Y3PdLi2 in P4/mmm; DFT-HSE06; electronic DOS in a window of about ±0.4 eV centered on the Fermi energy 0.733 states/eV per atom; ω_max(Γ) of the simulation cell 337.8 1/cm
AgRu4Nb3 in I4/mmm, #139; DFT-PBEsol; intrinsic resistivity at 300 K 42.4 micro-ohm cm